{"compound": "B1 La1 Ni3", "space_group": "Imma", "method": "DFT (r2SCAN)", "plasma frequency [eV]": 2.09, "root-mean-square Fermi velocity [×10⁵ m/s]": 2.18, "product of electrical resistivity ρ and carrier mean free path λ [×10⁻¹⁶ Ω m²]": 27.4, "lowest Drude plasma frequency [eV]": 1.86, "highest plasma frequency ω_p in any direction [eV]": 2.38, "resistivity–mean free path product along the best axis [×10⁻¹⁶ Ω m²]": 22.2}